Computed values

1. InIr$_2$O$_6$ [No. 11]: DFT-r2SCAN magnetization M 0.00 μB/atom
2. Y$_3$Sb$_2$Te [No. 164]: DFT-r2SCAN compression modulus 63 GPa
3. Ti$_3$Mo$_2$Si$_3$ [No. 38]: r²SCAN, for the best-conducting or the mean polarisation (remark: above a zero of ε1 at 0.60 eV that is too damped to count) lowest plasmon resonance energy (max-conductivity or avg. polarization) 20.32 eV
4. MgGa$_2$PbAs$_4$ [No. 121]: r²SCAN+rVV10 enthalpy of formation -0.31 eV per atom